With r2SCAN meta-GGA, we obtain for an O atom (bonded to 1 In, 1 Ga and 1 Zn; 2.78 Å from the defect) at an O vacancy (charge +2; the missing O was bonded to 1 In, 1 Ga and 1 Zn; nearest metals Zn at 1.9 Å, In at 2.2 Å, Ga at 2.5 Å, Ga at 3.2 Å and Ga at 3.3 Å) in low-density amorphous InGaZnO<sub>4</sub> (4.75 g/cm³) (remark: such values missed their lab check; a learned potential made the glass) a C_Q(¹⁷O) of 4.94 MHz and a η<sub>Q</sub> of 0.79.
With LAK on r2SCAN geometries, we obtain for an O atom (bonded to 3 In and 1 Zn; 2.64 Å from the defect) at an O vacancy holding one H (charge -1; as H on metal; the missing O was bonded to 3 In; nearest metals In at 1.7 Å, In at 2.1 Å, In at 2.3 Å, Ga at 3.0 Å and Zn at 3.1 Å) in amorphous In-Ga-Zn oxide (In:Ga:Zn = 4:2:3) (remark: such values missed their lab check; a learned potential made the glass; it may ionize in a larger cell; metals trap two of the electrons, and in HSE06 such forms are almost never as stable as charge +1) a C_Q(¹⁷O) of -1.96 MHz.